compound & symmetry & case & functional & substitution energy [eV] \\
\hline
orthorhombic LaAuCuGa₂ & Cmme & zinc dopant on a gold site (Zn(Au)), substitution level 1/6 & PBEsol & 0.28 \\